Calculated properties

a calculation of effective masses (r²SCAN on HSE06's structure, without spin-orbit coupling) predicts that smithsonite (zinc(II) carbonate) has a distance from the holes' edge to the other spin's of 0.00 eV.